Computed values

Compound; Symmetry; Case; Functional; Result
Al4 Bi4 Ga1 In1 P2; Cm, No. 8; -; PBEsol; "arithmetic mean of the Voigt and Reuss shear moduli 24.58 GPa; VRH Young's modulus 63.39 GPa; isotropic Poisson ratio (VRH) 0.289; vL (polycrystal) 3.782 km/s; polycrystalline shear wave velocity 2.059 km/s; elastic-constant Debye temperature TD 224.1 K"
Al1 Mn6 Pt1; Pm-3, No. 200; -; MACE-MPA-0 (machine-learned potential); "arithmetic mean of the Voigt and Reuss shear moduli 69.27 GPa; VRH Young's modulus 172.5 GPa; c11 269.7 GPa; c12 34.27 GPa; c44 47.85 GPa; isotropic Poisson ratio (VRH) 0.245"
Mn3 Pt12 Sc1; P4/mmm, No. 123; -; MACE-MPA-0 (machine-learned potential); "arithmetic mean of the Voigt and Reuss shear moduli 87.58 GPa; VRH Young's modulus 232.4 GPa; c11 304.4 GPa; c12 180.1 GPa; c13 182.3 GPa; c33 312.1 GPa"
Ag1 Pt6 Ti1; P4/mmm, No. 123; -; PET-MAD-S 1.6 (machine-learned potential); "arithmetic mean of the Voigt and Reuss shear moduli 71.65 GPa; VRH Young's modulus 190.9 GPa; c11 265.3 GPa; c12 151.8 GPa; c13 150.0 GPa; c33 273.9 GPa"
Co2 Ge1 Pt2 Si3; Pm, No. 6; -; MACE-MPA-0 (machine-learned potential); "arithmetic mean of the Voigt and Reuss shear moduli 79.81 GPa; VRH Young's modulus 208.2 GPa; isotropic Poisson ratio (VRH) 0.304; vL (polycrystal) 5.329 km/s; polycrystalline shear wave velocity 2.828 km/s; elastic-constant Debye temperature TD 392.0 K"
Ni2 P4 Pd2 Ti3; Pm, No. 6; -; MACE-MPA-0 (machine-learned potential); "arithmetic mean of the Voigt and Reuss shear moduli 63.56 GPa; VRH Young's modulus 165.7 GPa; isotropic Poisson ratio (VRH) 0.304; vL (polycrystal) 6.010 km/s; polycrystalline shear wave velocity 3.191 km/s; elastic-constant Debye temperature TD 435.8 K"
Al5 Pt2 Ti1; I4/mmm, No. 139; -; MACE-MPA-0 (machine-learned potential); "arithmetic mean of the Voigt and Reuss shear moduli 57.35 GPa; VRH Young's modulus 147.3 GPa; c11 177.1 GPa; c12 67.75 GPa; c13 81.06 GPa; c33 219.8 GPa"
Nb2Ni; I4/mcm; -; PET-OMat-S (machine-learned potential); "arithmetic mean of the Voigt and Reuss shear moduli 58.37 GPa; VRH Young's modulus 158.5 GPa; c11 261.2 GPa; c12 152.5 GPa; c13 139.6 GPa; c33 289.2 GPa"
Ca3 Ir2 O6; R-3c, No. 167; -; MACE-MPA-0 (machine-learned potential); "arithmetic mean of the Voigt and Reuss shear moduli 19.36 GPa; VRH Young's modulus 53.96 GPa; c11 95.43 GPa; c12 61.03 GPa; c13 73.19 GPa; c33 211.1 GPa"
Ni2 Pd1 Pt2 Ru1; I4mm, No. 107; -; PET-OMat-S (machine-learned potential); "arithmetic mean of the Voigt and Reuss shear moduli 87.32 GPa; VRH Young's modulus 231.3 GPa; largest normal-mode wavenumber at the simulation cell's Brillouin-zone center 232.7 cm-1; energy difference ΔE with respect to the I-4m2 ordered configuration 12.50 meV/atom; isotropic Poisson ratio (VRH) 0.324; vL (polycrystal) 4.823 km/s"
ZrTa3; Fm-3m; -; EAM (force field); "arithmetic mean of the Voigt and Reuss shear moduli 61.33 GPa; VRH Young's modulus 164.4 GPa; c11 233.4 GPa; c12 140.2 GPa; c44 73.70 GPa; isotropic Poisson ratio (VRH) 0.340"
Ba1 Ca1 O2; P4/mmm, No. 123; -; LDA; "arithmetic mean of the Voigt and Reuss shear moduli 51.26 GPa; VRH Young's modulus 131.2 GPa; c11 163.2 GPa; c12 75.26 GPa; c13 56.62 GPa"
Cs2 O6 Pd1 Te1; P-3m1, No. 164; -; PET-OMAD-S (machine-learned potential); "arithmetic mean of the Voigt and Reuss shear moduli 11.41 GPa; VRH Young's modulus 30.56 GPa; c11 36.93 GPa; c12 15.53 GPa; c13 6.61 GPa; c33 218.3 GPa"
Ag1 Ca2 Ga4 Pd3; P-4m2, No. 115; -; PET-OMAD-S (machine-learned potential); "arithmetic mean of the Voigt and Reuss shear moduli 18.15 GPa; VRH Young's modulus 50.88 GPa; c11 99.98 GPa; c12 66.38 GPa; c13 88.15 GPa; c33 122.6 GPa"
Au3 Ca2 Cd2 Pd1; P3m1, No. 156; -; MACE-MPA-0 (machine-learned potential); "arithmetic mean of the Voigt and Reuss shear moduli 21.46 GPa; VRH Young's modulus 57.43 GPa; c11 93.72 GPa; c12 56.57 GPa; c13 35.40 GPa; c33 93.39 GPa"
F6 Mo1 Nb1; Fm-3m, No. 225; -; PET-OMat-S (machine-learned potential); "arithmetic mean of the Voigt and Reuss shear moduli 25.76 GPa; VRH Young's modulus 70.02 GPa; isotropic Poisson ratio (VRH) 0.359"
Co2PtPd8; C2/m; -; EAM (force field); "arithmetic mean of the Voigt and Reuss shear moduli 61.16 GPa; VRH Young's modulus 166.4 GPa; isotropic Poisson ratio (VRH) 0.361; vL (polycrystal) 4.750 km/s; polycrystalline shear wave velocity 2.217 km/s; elastic-constant Debye temperature TD 307.5 K"
AgCuZnSnTe4; Ama2; -; PET-OMAD-S (machine-learned potential); "arithmetic mean of the Voigt and Reuss shear moduli 14.32 GPa; VRH Young's modulus 38.94 GPa; largest normal-mode wavenumber at the simulation cell's Brillouin-zone center 196.3 cm-1; energy difference ΔE with respect to the I-4 ordered configuration 21.47 meV/atom; isotropic Poisson ratio (VRH) 0.360; vL (polycrystal) 3.287 km/s"
Nb3W2Mo3; Immm; -; PET-OMat-S (machine-learned potential); "arithmetic mean of the Voigt and Reuss shear moduli 83.91 GPa; VRH Young's modulus 224.6 GPa; isotropic Poisson ratio (VRH) 0.339; vL (polycrystal) 5.446 km/s; polycrystalline shear wave velocity 2.691 km/s; elastic-constant Debye temperature TD 351.6 K"
Mn1 Pt9 Ta2; P4/mmm, No. 123; on the lattice of Zr2MnPt9; SevenNet-l3i5 (machine-learned potential); "arithmetic mean of the Voigt and Reuss shear moduli 49.59 GPa; VRH Young's modulus 137.4 GPa; c11 270.0 GPa; c12 171.5 GPa; c13 163.4 GPa; c33 257.3 GPa"
I2 O2 Sr2 Zn1; C2/m, No. 12; -; LDA; "arithmetic mean of the Voigt and Reuss shear moduli 22.85 GPa; VRH Young's modulus 58.89 GPa; isotropic Poisson ratio (VRH) 0.289; vL (polycrystal) 3.755 km/s; polycrystalline shear wave velocity 2.046 km/s"
Hg2 Mg1 S1 Te2; P3m1, No. 156; -; PET-MAD-S 1.6 (machine-learned potential); "arithmetic mean of the Voigt and Reuss shear moduli 14.19 GPa; VRH Young's modulus 38.41 GPa; c11 65.30 GPa; c12 33.08 GPa; c13 29.82 GPa; c33 76.04 GPa"
Al1 Co3 Mo2; P63/mmc, No. 194; -; EAM (force field); "arithmetic mean of the Voigt and Reuss shear moduli 45.86 GPa; VRH Young's modulus 125.6 GPa; ΔE relative to Cmmm -4.59 meV/atom; isotropic Poisson ratio (VRH) 0.369; vL (polycrystal) 5.295 km/s; polycrystalline shear wave velocity 2.410 km/s"
TiAg6Al; Pmm2; -; PET-OMat-S (machine-learned potential); "arithmetic mean of the Voigt and Reuss shear moduli 26.80 GPa; VRH Young's modulus 73.59 GPa; isotropic Poisson ratio (VRH) 0.373; vL (polycrystal) 3.896 km/s; polycrystalline shear wave velocity 1.753 km/s; elastic-constant Debye temperature TD 228.1 K"